Computed values

formula & symmetry & case & functional & remark & density of states within about 0.4 eV of the Fermi level [states/eV per atom] \\
\hline
MoSi2-type Ti2Pd & I4/mmm & La substituting for Ti, 1 in 18 & PBEsol & - & 0.847 \\
ThFe2Ge2 & No. 139 & Si_Ge, 1 in every 10 substituted & r2SCAN+rVV10 & - & 0.670 \\
Ni6AgS8 & No. 148 & neutral V_S (next to 1 Ag and 3 Ni), cell size N_atoms = 30 & PBEsol & - & 0.587 \\
Ti3NbMn4 & No. 47 & - & HSE06 & - & 0.837 \\
ZrNi4P2 & No. 136 & neutral V_Ni, cell size N_atoms = 28 & r2SCAN & - & 0.688 \\
Mg2Ge2Se3Te3 & No. 8 & - & r2SCAN & - & 0.135 \\
WTiMo2Se8 & No. 44 & neutral Mo_Se (site 1 of 4), cell size N_atoms = 24 & rVV10 & doubtful: the cells may differ in a second way, such as a distortion that only some of them made, so their differences needn't come from the stated change & 0.303 \\
Hf4Zr4CN7 & No. 8 & neutral O_i, cell size N_atoms = 48 & PBEsol & - & 0.273 \\